Calculated properties

PET-OMAD-S (machine-learned potential) predicts that NaSr2LaSe4 in P2/m (-0.5% biaxial strain in the (001) plane) has a volume of 29 A^3/atom.